LDA run on GaLaSe₂ (space group P2₁), +3% biaxial strain in the (001) plane, other dimensions held finished: energy relative to the unstrained structure = 18.61 meV per atom, mean biaxial stress (tension positive) = 4.052 GPa
PBEsol run on Zn₇CdSe₂Te₆ (space group Pmm2), -0.8% biaxial strain in the (010) plane finished: energy relative to the unstrained structure = 1.040 meV per atom, mean biaxial stress (tension positive) = -0.769 GPa
r²SCAN run on TlLiNa₂I₄ (space group Cmmm), +1% biaxial strain in the (010) plane, other dimensions held finished: energy relative to the unstrained structure = 0.893 meV per atom, mean biaxial stress (tension positive) = 0.400 GPa
EAM (force field) run on ZrTiAg (space group I4mm), -1% uniaxial strain along [100] finished: energy relative to the unstrained structure = 0.379 meV per atom, tension-positive uniaxial stress = -0.632 GPa
GFN1-xTB (tight binding) run on zinc-blende SiGe (space group F-43m), +2% biaxial strain in the (110) plane, other dimensions held finished: energy relative to the unstrained structure = 9.721 meV per atom, mean biaxial stress (tension positive) = 3.183 GPa
vdW-DF3-opt2 run on GeTe₂ (space group Pbcn), +4.5% shear strain between [100] and [001] finished: energy relative to the unstrained structure = 4.081 meV per atom, shear stress component = 0.943 GPa
PBEsol run on β-MoSi₂ (space group P6₂22), +2.4% biaxial strain in the (10-10) plane finished: energy relative to the unstrained structure = 23.29 meV per atom, mean biaxial stress (tension positive) = 11.27 GPa
PET-OMat-S (machine-learned potential) run on D022 TaNi3 (space group I4/mmm), +2.4% biaxial strain in the (100) plane, other dimensions held finished: energy relative to the unstrained structure = 19.98 meV per atom, mean biaxial stress (tension positive) = 10.11 GPa
r²SCAN run on Ga₂Ag₂SSe₃ (space group C2), +0.8% biaxial strain in the (001) plane finished: energy relative to the unstrained structure = 0.717 meV per atom, mean biaxial stress (tension positive) = 0.608 GPa
r²SCAN run on Al₃W₃Nb₂TaTi₃ (space group Imm2), +2% biaxial strain in the (001) plane finished: energy relative to the unstrained structure = 7.692 meV per atom, mean biaxial stress (tension positive) = 3.921 GPa
PBEsol+D3 run on CuLa₂LiO₂S₂ (space group P4̄m2), -1.6% biaxial strain in the (100) plane finished: energy relative to the unstrained structure = 4.648 meV per atom, mean biaxial stress (tension positive) = -2.964 GPa
PBEsol run on HfSiO₄ (space group I4₁/amd), +1.5% biaxial strain in the (001) plane finished: energy relative to the unstrained structure = 5.803 meV per atom, mean biaxial stress (tension positive) = 5.575 GPa